Simulation summary

Calculations on a Ga atom (bonded to 3 N at 1.92 to 2.01 Å and 1 O at 2.06 Å; 1.6 Å from the defect's centre; 0.7 Å into the Al0.25Ga0.75N from the interface at the metal face (0001) of Al0.25Ga0.75N) at a Ga dangling bond (backed by three N) with added F (charge 0; at the interface at the metal face (0001) of Al0.25Ga0.75N) in a stack of SiO2 on polar-face Al0.25Ga0.75N with r2SCAN ΔSCF on HSE06 geometries (remark: atoms' shifts narrowly missed their lab check; one small model of the interface; the passivant doesn't stay bonded at the defect; the defect has rebonded away from its first site) yield a Ga 2p BE shift (reference: mean line position inside defect-free Al0.25Ga0.75N) of 0.66 eV.

Calculations on a Ga atom (bonded to 3 O at 1.83 to 1.88 Å and 1 N at 1.87 Å; bonded to the added N; 1.0 Å into the amorphous In3GaZn2O8 from the interface) at N on O's site with added H (charge 0; 0.9 Å into the amorphous In3GaZn2O8 from the interface) in a stack of a-HfO2-coated a-In3GaZn2O8 with PBEsol ΔSCF on HSE06 geometries (remark: atoms' shifts narrowly missed their lab check; one small model of the interface) yield a core-level shift (CLS) of Ga 2p from its mean binding energy inside the pristine (defect-free) amorphous In3GaZn2O8 of -0.10 eV, a Ga 2p initial-state shift with respect to the average binding energy in the interior of the amorphous In3GaZn2O8 without the defect of 0.06 eV and a Ga 2p final-state shift, referenced to the mean peak position in the interior of the pristine amorphous In3GaZn2O8 of -0.16 eV.

Calculations on a Ga atom (neighbours O at 1.80, 1.84, 1.85 and 1.91 Å; nearest metal In at 3.11 Å; 3.76 Å from the defect) at interstitial H (charge +1; as a hydroxyl; nearest metals Ga at 2.4 Å, Ga at 2.6 Å, In at 2.8 Å, In at 3.1 Å and Zn at 3.3 Å) in InGaZnO4 in a low-density amorphous state at 5.24 g/cm³ with LAK ΔSCF on r2SCAN geometries (remark: not checked against measurements; a learned potential made the glass; includes a lasting rearrangement of the glass; without the cell's charged background, about 0.2 eV higher per unit of positive charge) yield a core-electron binding energy shift ΔCEBE of Ga 2p from the Ga mean in the defect-free film of 0.31 eV.

With r2SCAN ΔSCF, we obtain for a Ga atom (with a share of the trapped electrons; neighbours O at 1.96, 2.05, 2.05 and 2.16 Å; nearest metal Ga at 2.88 Å; 1.78 Å from the defect) at an O vacancy (charge 0; the missing O was bonded to 1 In and 2 Ga; nearest metals Ga at 1.8 Å, In at 1.8 Å, Ga at 2.6 Å, Ga at 3.3 Å and Ga at 3.3 Å) in amorphous multicomponent oxide with In, Ga and Zn cations in a mole ratio of 1:4:1 (remark: not checked against measurements; a learned potential made the glass) a core-electron binding energy shift ΔCEBE of Ga 2p from the Ga mean in the defect-free film of -0.39 eV.

Calculations on a Ga atom (neighbours O at 1.79, 1.80, 1.88 and 1.90 Å; nearest metal Ga at 3.12 Å; 2.42 Å from the defect) at interstitial H (charge +1; as a hydroxyl; nearest metals Ga at 2.4 Å, Ga at 2.5 Å, Zn at 2.9 Å, In at 3.1 Å and Ga at 3.2 Å) in amorphous multicomponent oxide with In, Ga and Zn cations in a mole ratio of 1:2:1 with HSE06 ΔSCF on r2SCAN geometries (remark: not checked against measurements; a learned potential made the glass; without the cell's charged background, about 0.2 eV higher per unit of positive charge) yield a core-electron binding energy shift ΔCEBE of Ga 2p from the Ga mean in the defect-free film of 0.36 eV.

With HSE06 ΔSCF on r2SCAN geometries, we obtain for a Ga atom (neighbours O at 1.80, 1.86 and 1.92 Å; H at 1.62 Å; nearest metal Zn at 2.89 Å; 1.6 Å from the defect) at an O vacancy holding two H (charge +2; as one H on metal and a hydroxyl; the missing O was bonded to 1 Ga and 3 Zn; nearest metals Ga at 1.6 Å, Zn at 2.1 Å, Zn at 2.1 Å, Zn at 2.6 Å and In at 3.4 Å) in amorphous multicomponent oxide with In, Ga and Zn cations in a mole ratio of 1:3:6 (remark: not checked against measurements; a learned potential made the glass; without the cell's charged background, about 0.2 eV higher per unit of positive charge) a core-electron binding energy shift ΔCEBE of Ga 2p from the Ga mean in the defect-free film of 0.61 eV.

With LAK ΔSCF on r2SCAN geometries, we obtain for a Ga atom (with a share of the trapped electrons; neighbours O at 1.90, 1.93 and 1.94 Å; nearest metal Ga at 2.62 Å; 1.71 Å from the defect) at an O vacancy with one H 2.3 Å away (charge -1; as H on metal; the missing O was bonded to 1 In and 3 Ga; the metals nearest to the vacant site are Ga at 1.6 Å, Ga at 1.7 Å, Ga at 2.3 Å, In at 2.7 Å and Ga at 3.3 Å) in amorphous In-Ga-O with In:Ga = 1:2 (remark: not checked against measurements; a learned potential made the glass; metals trap two of the electrons, and in HSE06 such forms are almost never as stable as charge +1; without the cell's charged background, about 0.2 eV higher per unit of positive charge) a core-electron binding energy shift ΔCEBE of Ga 2p from the Ga mean in the defect-free film of -0.23 eV.

Calculations on a Ga atom (neighbours O at 1.83, 1.86, 1.91 and 1.93 Å; nearest metal Ga at 2.72 Å; 2.26 Å from the defect) at an O vacancy (charge +2; the missing O was bonded to 3 Ga; nearest metals Ga at 1.8 Å, Ga at 2.3 Å, Ga at 2.4 Å, Ga at 2.5 Å and In at 3.5 Å) in amorphous In-Ga-O with In:Ga = 1:5 with LAK ΔSCF on r2SCAN geometries (remark: not checked against measurements; a learned potential made the glass; without the cell's charged background, about 0.2 eV higher per unit of positive charge) yield a core-electron binding energy shift ΔCEBE of Ga 2p from the Ga mean in the defect-free film of 1.00 eV.

With HSE06 ΔSCF on r2SCAN geometries, we obtain for a Be_Ga center in zinc blende gallium arsenide (space group F-43m) (charge -1, atom: Ga with 4 As at 2.45 to 2.47 Å, 3.9 Å from the defect) (remark: such values missed their lab check, which had only other elements; one k-point can split like atoms by about 0.3 eV) a Ga 2p core-level shift (CLS) referenced to the ideal bulk crystal of -0.27 eV.

With r2SCAN ΔSCF, we obtain for Y_Al–Ga_Al in sapphire (alumina) (charge -2, atom: Ga with 6 O at 2.00 to 2.57 Å, part of the defect) (remark: such values missed their lab check, which had only other elements) a Ga 2p XPS chemical shift vs. Ga on the Al site (q = 0) of -2.94 eV, a Ga 2p BE shift due to initial-state effects, relative to the Ga-on-Al defect at q = 0 of -2.40 eV and a final-state contribution to the Ga 2p core-level shift relative to Ga on the Al site in charge state 0 of -0.54 eV.

With HSE06 ΔSCF on r2SCAN geometries, we obtain for a Ga atom (neighbours O at 1.85, 1.85, 1.86 and 1.89 Å; nearest metal Ga at 3.21 Å; 2.63 Å from the defect) at interstitial H (charge +1; as a hydroxyl; nearest metals Zn at 2.4 Å, In at 2.5 Å, Zn at 2.5 Å, Ga at 2.6 Å and Zn at 2.7 Å) in amorphous multicomponent oxide with In, Ga and Zn cations in a mole ratio of 3:2:1 (remark: not checked against measurements; a learned potential made the glass; without the cell's charged background, about 0.2 eV higher per unit of positive charge) a core-electron binding energy shift ΔCEBE of Ga 2p from the Ga mean in the defect-free film of 0.26 eV.

With r2SCAN ΔSCF, we obtain for a Ga atom (neighbours O at 1.85, 1.86, 1.92 and 1.96 Å; nearest metal Ga at 3.03 Å; 3.26 Å from the defect) at interstitial H (charge +1; as a hydroxyl; nearest metals Ga at 2.4 Å, Ga at 2.5 Å, Ga at 2.8 Å, Ga at 3.0 Å and Ga at 3.1 Å) in Ga2O3 (amorphous) (remark: not checked against measurements; a learned potential made the glass; includes a lasting rearrangement of the glass; without the cell's charged background, about 0.2 eV higher per unit of positive charge) a core-electron binding energy shift ΔCEBE of Ga 2p from the Ga mean in the defect-free film of 0.35 eV.

Calculations on a Ga atom (neighbours O at 1.81, 1.86 and 1.86 Å; H at 1.69 Å; nearest metal Ga at 3.01 Å; 1.69 Å from the defect) at an O vacancy holding one H (charge +1; as H on metal; the missing O was bonded to 3 Ga; nearest metals Ga at 1.8 Å, Ga at 1.9 Å, Ga at 2.8 Å, Ga at 3.5 Å and Ga at 3.7 Å) in amorphous Ga-Zn-O with Ga:Zn = 2:1 with HSE06 ΔSCF on r2SCAN geometries (remark: not checked against measurements; a learned potential made the glass; includes a lasting rearrangement of the glass; without the cell's charged background, about 0.2 eV higher per unit of positive charge) yield a core-electron binding energy shift ΔCEBE of Ga 2p from the Ga mean in the defect-free film of 0.67 eV.

Calculations on a Ga atom (neighbours O at 1.76, 1.78 and 1.80 Å; nearest metal Zn at 3.00 Å; 2.09 Å from the defect) at an O vacancy (charge +2; the missing O was bonded to 2 Ga and 1 Zn; nearest metals Ga at 2.1 Å, Zn at 2.6 Å, Zn at 3.0 Å, Ga at 3.3 Å and Zn at 3.4 Å) in amorphous Ga-Zn oxide (Ga:Zn = 1:5) with LAK ΔSCF on r2SCAN geometries (remark: not checked against measurements; a learned potential made the glass; without the cell's charged background, about 0.2 eV higher per unit of positive charge) yield a core-electron binding energy shift ΔCEBE of Ga 2p from the Ga mean in the defect-free film of 1.12 eV.

With PBEsol ΔSCF on HSE06 geometries, we obtain for a Ga atom (bonded to 2 O at 1.84 to 1.85 Å and 2 As at 2.42 to 2.46 Å; 1.9 Å from the defect's centre; 0.9 Å into the In0.5Ga0.5As from the interface) at an O vacancy (charge +2; at the interface) in a stack of Al2O3 on cation-terminated In0.5Ga0.5As(001) (remark: atoms' shifts narrowly missed their lab check; one small model of the interface; the alloy is an ordered stand-in) a Ga 2p BE shift (reference: mean line position inside defect-free In0.5Ga0.5As) of -0.04 eV, an initial-state part of ΔEB(Ga 2p) w.r.t. the mean EB of interior sites in In0.5Ga0.5As with the defect absent of -0.60 eV and a Ga 2p core-level shift due to final-state screening, measured from the interior average of the In0.5Ga0.5As with the defect absent of 0.56 eV.

With HSE06 ΔSCF, we obtain for a Ga atom (bonded to 3 N at 2.05 to 2.08 Å and 1 Hf at 2.96 Å; 3.8 Å from the defect's centre; 0.6 Å into the GaN from the interface at the Ga face (0001) of GaN) at an O vacancy (charge 0; 2.5 Å into the amorphous HfO2 from the interface at the Ga face (0001) of GaN) in a stack of HfO2 on (0001)-oriented GaN (remark: atoms' shifts narrowly missed their lab check; one small model of the interface; atoms move off their sites) a Ga 2p BE shift (reference: mean line position inside defect-free GaN) of -1.07 eV.